First-principles data

Ti2RuC [I4mm]; DFT-r2SCAN; density: 6.77 g/cm³; energy above competing phases: 125 meV/atom; cohesive energy: 6.60 eV/atom; states at Fermi level: 0.07 per eV per atom
rhombohedral Cs$_{2}$AgCl [R-3m]; DFT-r2SCAN; density: 3.51 g/cm³; energy above competing phases: 97 meV/atom; cohesive energy: 2.41 eV/atom
cubic Ca$_{4}$NiCd [F-43m]; DFT-r2SCAN; density: 3.12 g/cm³; energy above competing phases: 46 meV/atom; cohesive energy: 2.46 eV/atom; states at Fermi level: 0.76 per eV per atom
tetragonal BaAu$_{2}$Sb$_{2}$ [I4/mmm]; DFT-r2SCAN; density: 9.52 g/cm³; energy above competing phases: 86 meV/atom; cohesive energy: 3.38 eV/atom; states at Fermi level: 0.39 per eV per atom
rhombohedral potassium cyanate [R3m]; DFT (LDA); density: 1.88 g/cm³
rhombohedral strontium nitride chloride [R-3m]; DFT-r2SCAN; density: 4.05 g/cm³; energy above competing phases: -95 meV/atom; cohesive energy: 4.10 eV/atom
AgCrGeS4 [P2/m]; DFT-r2SCAN; density: 4.44 g/cm³; energy above competing phases: 48 meV/atom; cohesive energy: 3.70 eV/atom
Ho2AgBiO6 [R3]; DFT-r2SCAN; density: 8.45 g/cm³
orthorhombic silver thiocyanate; DFT-r2SCAN; density: 3.40 g/cm³; energy above competing phases: 276 meV/atom; cohesive energy: 4.34 eV/atom; vs experimental value: AgSCN (C2/c): density 3.746 g/cm³
YCu [Cmcm]; DFT-r2SCAN; density: 5.88 g/cm³; energy above competing phases: 11 meV/atom; cohesive energy: 4.24 eV/atom; states at Fermi level: 0.83 per eV per atom
silver orthoborate-II; DFT-r2SCAN; density: 6.31 g/cm³; energy above competing phases: 6 meV/atom; cohesive energy: 4.35 eV/atom
trigonal potassium tellurite [P-3]; DFT-r2SCAN; density: 3.49 g/cm³; energy above competing phases: -104 meV/atom; cohesive energy: 3.72 eV/atom